DFT results

the reaction HI* → H* + I* on Hf/N-terminated HfN(100)
functional: optB88-vdW//rev-vdW-DF2
remark: the same calculation in rev-vdW-DF2 missed its lab check; probably too high; no saddle, as the path falls straight to the products; a reactant or product has no intact minimum
apparent barrier along the proposed path, referenced to the gas-phase reactant: -0.68 eV

a-InGaZnO (In:Ga:Zn = 1:2:1) with one O atom replaced by Cl, EF = E_CBM, μ referenced to ½Cl2 and ½O2
functional: HSE06 (relaxed in HSE06)
remark: a learned potential made the glass; not checked against measurements
site-to-site standard deviation of the formation energy in charge state +1: 0.54 eV

dissociative electron attachment to gas-phase GeH3(SH) yielding H⁻ and GeH2(SH)
functional: r²SCAN-D4//ωB97X-D3(BJ)
remark: not checked against measurements
thermochemical reaction threshold ΔE(0 K): 2.62 eV

a-In–Ga–Zn–O with cation ratio In:Ga:Zn = 1:4:1, O atom (bonded to 1 In and 3 Ga at 1.87 to 2.56 Å), non-defective cell, melt-quench realization 1
functional: LAK on r²SCAN geometries
remark: such values missed their lab check; a learned potential made the glass
¹⁷O quadrupolar coupling constant C_Q: -2.05 MHz

double S vacancy on adjacent sites of the same plane in free-standing monolayer 1T-SnS2
functional: r²SCAN+rVV10
remark: the same atoms are lower as another defect; such values missed their lab check
transition level ε(+/0) measured from the VBM: 1.22 eV
transition level ε(+/0) measured down from the CBM: 0.73 eV
ε(+1/0) vs. vacuum: -5.89 eV
transition level ε(0/-) measured from the VBM: 2.11 eV
transition level ε(0/-) measured down from the CBM: -0.16 eV
ε(0/-1) vs. vacuum: -5.00 eV

Q³ α-cristobalite SiO2(101) surface (4.9 SiOH nm⁻²), band of the bend of OH bonded to Si (mixed with the motion of the slab's own bonds; Si-O stretch of OH bonded to Si; 8 modes per cell), computational cell 1.6 nm² in area
functional: PBEsol
remark: such values missed their lab check in r2SCAN+rVV10
intensity-weighted average harmonic wavenumber: 949 1/cm

CH3CHCHN(CH3)CH3* → N(CH3)2* + CH3CHCH* on Ni/Si-terminated NiSi(111)
functional: rev-vdW-DF2
remark: this method missed its lab check
ETS − EIS, with the adsorbed reactant as initial state: 0.90 eV
apparent activation barrier, referenced to the gas-phase reactant: -1.15 eV

electron-induced ionization and fragmentation of an isolated CH2(SiH3)2 molecule into a rearranged CH2SiH3⁺ ion and a neutral SiH3 fragment (2 outgoing electrons), parent molecule: 1,3-disilapropane
functional: ωB97M-V//ωB97X-D3(BJ)
remark: not checked against measurements
thermochemical reaction threshold ΔE(0 K): 10.63 eV